Calculated properties

strontium palladium germanide (SrPdGe₂) (R-3m) / DFT-r2SCAN / reflectance (450 nm) 41 % / reflectance (550 nm) 44 % / reflectance (633 nm) 48 % / reflectance (650 nm) 49 %
NaCl-type cadmium selenide / DFT-r2SCAN / reflectance (450 nm) 36 % / reflectance (550 nm) 35 % / reflectance (633 nm) 32 % / reflectance (650 nm) 32 %